formula, symmetry, system, functional, remark, substitutional energy [eV]
lithium zinc gallium sulfide (LiZn₂GaS₄), I4̄2m, "aluminum-on-zinc substitution, substitution level 1/8", SCAN+rVV10, doubtful: it includes the strain energy of another functional's geometry, 1.23